Calculated properties

Q: What does r2SCAN give for the (10$\bar{1}$3) surface plane of GaZnLa in No. 194?
A: The surface energy per unit area is 1.03 J/m2.

Q: What does r2SCAN give for the (2 1 3) surface plane of Sn$_7$Be$_8$HfAs$_{16}$ in No. 82?
A: The surface energy per unit area is 0.92 J/m2.

Q: What does r2SCAN+rVV10 give for the (013) surface of La3CuSn2 in Pnma?
A: The surface energy per unit area is 0.98 J/m2.

Q: What does r2SCAN+rVV10 give for the (01$\bar{1}$5) surface plane of Dy$_3$Se$_2$ in No. 166?
A: The surface energy per unit area is 0.81 J/m2.

Q: What does r2SCAN give for the (1 0 0) surface plane of Pd$_2$LaLi$_4$ in No. 136?
A: The surface energy per unit area is 0.73 J/m2.

Task: estimate the r2SCAN result for the (1 1 0) surface plane of Ga$_2$Zr$_3$ in No. 127.
Answer: surface energy per unit area 2.03 J/m2

Task: estimate the r2SCAN result for the (2 2 1) surface plane of B2 GaRu.
Answer: surface energy per unit area 2.14 J/m2

Task: estimate the r2SCAN result for the (110) surface of Cs3BAs2 in C2/c.
Answer: surface energy per unit area 0.19 J/m2